First-principles data

When CuAl2-type NiTa2 in I4/mcm is calculated with r²SCAN, the reflectivity R(λ = 589 nm) is 59.42 %, the real refractive index (589 nm) is 3.262 and the real refractive index (193 nm) is 1.611.

We ran r²SCAN on Sn2Ni3Cu3 in P-3m1 (SL with (m, n) = (2, 2)) and found that its reflectivity R(λ = 589 nm) is 55.56 %, its real refractive index (589 nm) is 2.251, its optical extinction coefficient at a wavelength of 589 nm is 3.113, its real refractive index (193 nm) is 1.506 and its optical extinction coefficient at a wavelength of 193 nm is 2.124.

When PdNbTa in P4/nbm (SL with (m, n) = (2, 2)) is calculated with TM, the reflectivity R(λ = 589 nm) is 61.18 %, the real refractive index (589 nm) is 3.155, the optical extinction coefficient at a wavelength of 589 nm is 3.905, the real refractive index (193 nm) is 1.391 and the optical extinction coefficient at a wavelength of 193 nm is 2.145.

We ran GGA-PBEsol on Hg2OTe in I-42d and found that its reflectivity R(λ = 589 nm) is 39.63 %, its real refractive index (589 nm) is 2.871, its optical extinction coefficient at a wavelength of 589 nm is 2.009, its real refractive index (193 nm) is 1.542 and its optical extinction coefficient at a wavelength of 193 nm is 1.797.

When Ga2Al2N2PAs in Amm2 (SL with (m, n) = (1, 1)) is calculated with MS1, the reflectivity R(λ = 589 nm) is 23.47 %, the real refractive index (589 nm) is 2.843, the optical extinction coefficient at a wavelength of 589 nm is 0.302 and the optical extinction coefficient at a wavelength of 193 nm is 2.410.

When PtPdNi2Si2 in P4mm (SL with (m, n) = (1, 1)) is calculated with DFT-LDA, the reflectivity R(λ = 589 nm) is 52.22 %, the real refractive index (589 nm) is 3.076, the optical extinction coefficient at a wavelength of 589 nm is 3.023, the real refractive index (193 nm) is 1.836 and the optical extinction coefficient at a wavelength of 193 nm is 1.902.

When Co2Fe4SiGe in Pmn21 (SL with (m, n) = (2, 2)) is calculated with r²SCAN, the reflectivity R(λ = 589 nm) is 60.94 %, the real refractive index (589 nm) is 3.231, the optical extinction coefficient at a wavelength of 589 nm is 3.897, the real refractive index (193 nm) is 2.161 and the optical extinction coefficient at a wavelength of 193 nm is 1.855.

We ran revTPSS on Cr4VNb in F-43m (SL with (m, n) = (1, 1)) and found that its reflectivity R(λ = 589 nm) is 67.77 %, its real refractive index (589 nm) is 4.750, its optical extinction coefficient at a wavelength of 589 nm is 5.089, its real refractive index (193 nm) is 0.863 and its optical extinction coefficient at a wavelength of 193 nm is 2.750.

When Pd2V5Nb5 in Pmmm (SL with (m, n) = (1, 1)) is calculated with SCAN, the reflectivity R(λ = 589 nm) is 63.93 %, the real refractive index (589 nm) is 2.932, the optical extinction coefficient at a wavelength of 589 nm is 4.130, the real refractive index (193 nm) is 0.931 and the optical extinction coefficient at a wavelength of 193 nm is 2.620.

We ran GGA-PBEsol on MnTaO2F4 in P4/mmm (SL with (m, n) = (1, 1)) and found that its reflectivity R(λ = 589 nm) is 6.194 %, its real refractive index (589 nm) is 1.599, its real refractive index (193 nm) is 1.057 and its optical extinction coefficient at a wavelength of 193 nm is 0.855.

We ran GGA-PBEsol on Sr4Ag4AsPBi2 in P3m1 (SL with (m, n) = (1, 1)) and found that its reflectivity R(λ = 589 nm) is 55.00 %, its real refractive index (589 nm) is 5.004, its optical extinction coefficient at a wavelength of 589 nm is 2.905, its real refractive index (193 nm) is 1.270 and its optical extinction coefficient at a wavelength of 193 nm is 1.869.

When Al2YLaO6 in P4/mmm (SL with (m, n) = (2, 2)) is calculated with GW (G₀W₀@HSE06), the reflectivity R(λ = 589 nm) is 10.80 %, the real refractive index (589 nm) is 1.979 and the optical extinction coefficient at a wavelength of 589 nm is 0.000.

We ran AM05 on Ti3Sb in Cmcm and found that its reflectivity R(λ = 589 nm) is 55.11 %, its real refractive index (589 nm) is 2.888, its optical extinction coefficient at a wavelength of 589 nm is 3.259, its real refractive index (193 nm) is 1.575 and its optical extinction coefficient at a wavelength of 193 nm is 2.279.

We ran GGA-PBEsol on Ag3Au3Sn2 in Pmm2 (1 + 1 superlattice) and found that its reflectivity R(λ = 589 nm) is 73.16 %, its real refractive index (589 nm) is 2.060, its optical extinction coefficient at a wavelength of 589 nm is 4.619, its real refractive index (193 nm) is 1.224 and its optical extinction coefficient at a wavelength of 193 nm is 1.664.

We ran SCAN+rVV10 on Ga2HgZnNi2 in Pmmm (SL with (m, n) = (1, 1)) and found that its reflectivity R(λ = 589 nm) is 37.59 %, its real refractive index (589 nm) is 2.091, its optical extinction coefficient at a wavelength of 589 nm is 1.961, its real refractive index (193 nm) is 1.072 and its optical extinction coefficient at a wavelength of 193 nm is 2.046.

We ran rev-vdW-DF2 on MnNiS2 in P-4m2 and found that its reflectivity R(λ = 589 nm) is 42.20 %, its real refractive index (589 nm) is 2.812, its optical extinction coefficient at a wavelength of 589 nm is 2.220, its real refractive index (193 nm) is 1.546 and its optical extinction coefficient at a wavelength of 193 nm is 1.613.